Simulation summary

Q: What does r2SCAN give for the (101) surface of Gd2O2Te (space group I4/mmm) (3.7 Å film)?
A: The largest local magnetic moment (spin contribution) is 6.756 Bohr magnetons.

Q: What does PBEsol give for Li on the Al site (site 2 of 2) in D022 VAl₃ (1 in every 27 substituted)?
A: The unit cell dimension a is 3.724 Å, the length of lattice vector c is 8.296 Å, the mean dopant–neighbour distance over the 12 closest atoms is 2.714 Å and the ΔV/V (per-atom volumes) is -0.150 %.

Q: What does r2SCAN give for a neutral Ni vacancy in Hf2 Ni1 Si3 (space group Fmmm, no. 69) (vs. pure elements, 36 atoms/cell)?
A: The defect formation enthalpy ΔH_f is 1.32 eV.

Task: estimate the HSE06 result for a Hf1 N2 Zn1(110) slab (space group I-42d, no. 122) (thickness t = 8.3 Å).
Answer: calculated smallest direct gap 2.328 eV

Task: estimate the HSE06 result for F6 Ni1 Pd1 (space group R-3, no. 148).
Answer: largest local magnetic moment (spin contribution) 1.795 Bohr magnetons

Task: estimate the PBEsol result for a neutral Mg vacancy in Cu1 Mg2 Y2 (space group C2/c, no. 15) (vs. pure elements, 30 atoms/cell).
Answer: defect formation enthalpy ΔH_f 1.37 eV

Q: What does r2SCAN+SOC give for a Pt7 Ti1(100) slab (space group I4/mmm, no. 139) (thickness t = 9.7 Å)?
A: The density of states N(E) averaged over approximately E_F ± 0.2 eV is 0.838 states/eV per atom.

Task: estimate the HSE06+D3(BJ) result for As substituting for Te (site 2 of 2) in Mo2SSe2Te (space group Cm) (1 in 4).
Answer: substitutional energy 0.83 eV

Q: What does r2SCAN give for a neutral Sn-on-Ge antisite (4-fold site) in Ge3 La2 Sn1 Zn4 (space group P-4m2, no. 115) (cell size N_atoms = 30)?
A: The density of states N(E) averaged over approximately E_F ± 0.4 eV is 0.376 states/eV per atom.

Q: What does r2SCAN give for the (010) surface of Sr4SbBr5 (space group C2/m) (9.2 Å film)?
A: The mean NN distance is 3.053 Å, the geometric slab thickness excluding atomic radii is 7.768 Å and the minimum interatomic distance is 2.942 Å.

Q: What does PBEsol+SOC give for a Co8 Mo1(001) slab (space group I4/mmm, no. 139) (thickness t = 3.5 Å) (remark: doubtful)?
A: The net spin moment is 1.24 Bohr magnetons per atom.

Task: estimate the HSE06 result for a neutral P vacancy (site 5 of 5) in Ba2P7I (space group P21/m) (40-atom cell).
Answer: calculated largest energy gap near the Fermi level 1.324 eV, calculated occupied-unoccupied gap 1.324 eV, total magnetic moment per cell 1 Bohr magnetons and largest local magnetic moment (spin contribution) 0.315 Bohr magnetons

Task: estimate the rev-vdW-DF2 result for a neutral Al-on-Ru antisite in Al3 Hf2 Ru1 (space group R-3m, no. 166) (vs. pure elements, 24 atoms/cell) (remark: doubtful: it includes the strain energy of another functional's geometry).
Answer: defect formation enthalpy ΔH_f 0.67 eV

Task: estimate the r2SCAN result for a neutral Zn-on-In antisite in Hf4ZnInN2 (space group P-6m2) (32-atom cell, from the pure elements).
Answer: defect formation enthalpy ΔH_f 0.37 eV

Q: What does HSE06 give for a Na1 O3(110) slab (space group Imm2, no. 44) (thickness t = 13.4 Å)?
A: The calculated bandgap energy is 0.00 eV.

Task: estimate the BEEF-vdW result for a neutral Y vacancy in As3 Au1 Ni4 Y2 (space group P-4m2, no. 115) (vs. pure elements, 30 atoms/cell) (remark: doubtful: it includes the strain energy of another functional's geometry).
Answer: defect formation enthalpy ΔH_f 3.73 eV

Task: estimate the r2SCAN result for a Te1 Ti3(111) slab (space group Pm-3m, no. 221) (thickness t = 14.1 Å).
Answer: surface energy per unit area 1.30 J/m^2

Task: estimate the r2SCAN+rVV10 result for a neutral Al vacancy in Al1 Fe1 Mn2 (space group F-43m, no. 216) (cell size N_atoms = 32) (remark: doubtful: a reported test of magnetic order or of stability may not show what is said of it).
Answer: total magnetic moment per cell 72.06 Bohr magnetons and largest local magnetic moment (spin contribution) 3.807 Bohr magnetons

Task: estimate the PET-OMat-S (machine-learned potential) result for Ba3 H10 Rh2 Sr1 (space group Pmm2, no. 25).
Answer: E_f -0.54 eV/atom

Q: What does HSE03 give for Nb2 S1 Se2 Sn2 Te5 (space group Cm, no. 8)?
A: The density of states N(E) averaged over approximately E_F ± 0.4 eV is 0.310 states/eV per atom.

Q: What does LDA give for O substituting for N in Ti4InGeN2 (space group P-6m2) (1 in 8) (remark: doubtful: it includes the strain energy of another functional's geometry)?
A: The substitutional energy is -0.78 eV.

Q: What does r2SCAN give for a neutral Ga vacancy (site 2 of 5) in InGa5As4Sb2 (space group P3m1) (36-atom cell)?
A: The mean outward relaxation of the nearest neighbours around the defect is -0.336 Å and the maximum host-atom displacement is 0.384 Å.

Task: estimate the r2SCAN result for O4 Ti1 W1 (space group P2₁2₁2, no. 18).
Answer: volume per atom 10.8 Å3/atom

Task: estimate the B3LYP result for Pt on the Al site in Al2 Mg1 O4 (space group I4₁/amd, no. 141) (1 in every 8 substituted).
Answer: calculated occupied-unoccupied gap 2.336 eV, total magnetic moment per cell 1 Bohr magnetons and largest local magnetic moment (spin contribution) 0.603 Bohr magnetons